aqueous [Cu(C5H7O2)(H2O)], distorted T-shaped, singlet, ligand bound by 2 carbonyl O; ligand, in any protonation state: acetylacetonate
functional: B3LYP-D4/C-PCM with no outer waters
shortest bond length from Cu to the ligand's carbonyl O: 1.943 Å
longest bond length from Cu to the ligand's carbonyl O: 2.105 Å
bond length from Cu to water: 1.986 Å